| formula | system | theory | remark | isotropic ¹¹⁹Sn hyperfine coupling constant A_iso [MHz] | A_dip(¹¹⁹Sn) (A∥ = A_iso + 2A_dip) [MHz] |
|---|---|---|---|---|---|
| rutile tin dioxide | Al–Ta complex (Al_Sn–Ta_Sn), charge +1, spin 1/2, about Cs symmetry, nucleus: Sn with 6 O at 2.01 to 2.21 Å, 2.21 Å from the atom with the most spin | r2SCAN on HSE06 geometries | the isotropic part lacks core polarization | 106 | 4.59 |